Computed values

## CaCrSi2O6 (space group #61)
r2SCAN+U results
hole mass (along c): 17 m_e
hole mass (along a): 44 m_e

## Ce4AuN4Br3 (space group Amm2)
r²SCAN results
hole mass (along b): 0.78 m_e
hole mass (along a): 2.8 m_e
hole mass (along c): 12 m_e

## SrBi2SnO6 (space group #146)
r²SCAN results
hole mass (in the ab plane): 11 m_e
hole mass (along c): 18 m_e

## KBaMnO4 (space group #62)
r2SCAN+U results
hole mass (along b): 3.0 m_e
hole mass (along a): 4.9 m_e
hole mass (along c): 5.2 m_e

## HfAs8O18 (space group #15)
r²SCAN results
hole mass (at 20° from c): 1.6 m_e
hole mass (at 20° from the normal to the bc plane): 2.5 m_e
hole mass (along b): 3.7 m_e

## CsLiThSe3 (space group #63)
r2SCAN+rVV10 results
hole mass (along a): 1.4 m_e
hole mass (along c): 1.9 m_e
hole mass (along b): 2.0 m_e

## Tl4OsO5 (space group #79)
r2SCAN+rVV10 results
hole mass (in the ab plane): 1.8 m_e
hole mass (along c): 4.8 m_e

## FrZnCrF6 (space group #74)
r2SCAN+U results
hole mass (along c): 12 m_e
hole mass (along a): 19 m_e
hole mass (along b): 24 m_e

## K2(H6TeO6)(SeO4) (space group #15)
r²SCAN results
hole mass (at 7° from the normal to the bc plane): 14 m_e
hole mass (at 7° from c): 21 m_e
hole mass (along b): 32 m_e

## Ba2ScPaS6 (space group P21/c)
r2SCAN+rVV10 results
hole mass (at 12° from the normal to the ab plane): 2.1 m_e
hole mass (at 12° from a): 3.0 m_e
hole mass (along b): 3.5 m_e

## LiAc3Ti2O9 (space group #164)
r²SCAN results
hole mass (in the ab plane): 1.5 m_e
hole mass (along c): 2.7 m_e

## BaGd2Se4 (space group #62)
r2SCAN+rVV10 results
hole mass (along a): 0.41 m_e
hole mass (along c): 1.8 m_e
hole mass (along b): 2.1 m_e

## RbSnSeS2 (space group #2)
r2SCAN+rVV10 results
hole mass (at 3° from [111]): 0.83 m_e
hole mass (at 18° from [01−1]): 3.7 m_e
hole mass (at 11° from a): 6.4 m_e

## K4Ta2O7 (space group #12)
r²SCAN results
hole mass (along b): 4.8 m_e
hole mass (normal to the bc plane): 5.9 m_e
hole mass (along c): 10 m_e

## HP-RbB3O5
r²SCAN results
hole mass (along c): 1.8 m_e
hole mass (normal to the bc plane): 9.2 m_e
hole mass (along b): 24 m_e

## CsMgPO4·6H2O (space group P63mc)
r2SCAN+rVV10 results
hole mass (in the ab plane): 11 m_e
hole mass (along c): 7.5 m_e

## NaSr2ReO6 (space group #14)
r²SCAN results
hole mass (along b): 7.2 m_e
hole mass (at 16° from c): 27 m_e
hole mass (at 16° from the normal to the bc plane): 39 m_e

## KGaCr2O8 (space group P-3)
r²SCAN results
hole mass (in the ab plane): 4.0 m_e
hole mass (along c): 3.3 m_e

## NaIn5Br6 (space group C2/m)
r2SCAN+rVV10 results
hole mass (along b): 0.29 m_e
hole mass (at 4° from [10−1]): 0.34 m_e
hole mass (at 6° from [101]): 0.86 m_e

## Sr3TeO6 (space group P21/c)
r²SCAN results
hole mass (along b): 4.1 m_e
hole mass (at 20° from the normal to the ab plane): 5.2 m_e
hole mass (at 20° from a): 7.5 m_e

## AlPO4 (space group Cmcm)
r²SCAN results
hole mass (along a): 1.0 m_e
hole mass (along c): 3.2 m_e
hole mass (along b): 6.9 m_e

## TlBiCoF6 (space group #143)
r2SCAN+U results
hole mass (in the ab plane): 7.2 m_e
hole mass (along c): 7.3 m_e

## ZrSnGe2O7 (space group #5)
r²SCAN results
hole mass (at 4° from [101]): 1.2 m_e
hole mass (along b): 3.6 m_e
hole mass (at 18° from [10−1]): 8.3 m_e

## K2PmSmSe4 (space group P2/m)
r2SCAN+rVV10 results
hole mass (along b): 0.54 m_e
hole mass (along a): 0.54 m_e
hole mass (normal to the ab plane): 2.7 m_e

## SiAs2 (space group #62)
r2SCAN+rVV10 results
hole mass (along c): 0.17 m_e
hole mass (along b): 0.85 m_e
hole mass (along a): 4.3 m_e

## CoSn2V3(PO4)6 (space group P1)
r2SCAN+U results
hole mass (at 7° from [10−1]): 4.8 m_e
hole mass (at 10° from the normal to the ac plane): 18 m_e

## C18H16ClNO (space group #4)
r2SCAN+rVV10 results
hole mass (along b): 18 m_e

## Sr3ZrV2O9 (space group C2)
r2SCAN+U results
hole mass (along c): 3.1 m_e
hole mass (along b): 3.4 m_e
hole mass (normal to the bc plane): 5.2 m_e

## TlCrS2 (space group #11)
r²SCAN results
hole mass (at 15° from the normal to the bc plane): 1.1 m_e
hole mass (along b): 1.6 m_e
hole mass (at 15° from c): 4.7 m_e

## K4Zr5O12 (space group #164)
r²SCAN results
hole mass (in the ab plane): 1.6 m_e

## CaPu(PO4)2 (space group C2/m)
r²SCAN results
hole mass (along b): 5.5 m_e
hole mass (at 18° from the normal to the bc plane): 7.8 m_e
hole mass (at 18° from c): 17 m_e

## BaPuBr4 (space group #15)
r2SCAN+rVV10 results
hole mass (at 2° from c): 18 m_e